Q: What does r2SCAN+rVV10 give for CsMn4As3 [P-3m1]?
A: The mean atomic volume is 23.7 Å3/atom.

Task: estimate the GGA-PBE result for hexagonal BaAlSi [P-6m2].
Answer: mean atomic volume 27.8 Å3/atom

Task: estimate the GGA-PBE result for NaLuF4 [I41/a].
Answer: mean atomic volume 13.3 Å3/atom

Task: estimate the r²SCAN result for Dy2Pd4PbBi [P4/mmm].
Answer: mean atomic volume 20.2 Å3/atom

Q: What does r²SCAN give for hexagonal ZrSe [P6_3/mmc]?
A: The mean atomic volume is 20.0 Å3/atom.

Task: estimate the r2SCAN+U result for orthorhombic Ba4Fe4O9 [Cmm2].
Answer: mean atomic volume 15.5 Å3/atom

Task: estimate the HSE result for tetragonal Cs2MnF5 [P4/mmm].
Answer: mean atomic volume 22.4 Å3/atom

Q: What does r2SCAN+rVV10 give for monoclinic NaSrTiRuO6 [C2/m]?
A: The mean atomic volume is 11.5 Å3/atom.